Calculated properties

Q: What does r2SCAN+U give for Sn4Mn3CaO12 in #204?
A: The ΔE to next VB (same spin) is 0.00 eV.

Q: What does r2SCAN+U give for MnLaO4 in #141?
A: The ΔE to next VB (same spin) is 0.16 eV.

Q: What does r2SCAN+U give for perovskite potassium vanadium trifluoride in #221?
A: The ΔE to next VB (same spin) is 0.00 eV.

Q: What does r2SCAN+U give for strontium manganite in #186?
A: The ΔE to next VB (same spin) is 0.24 eV.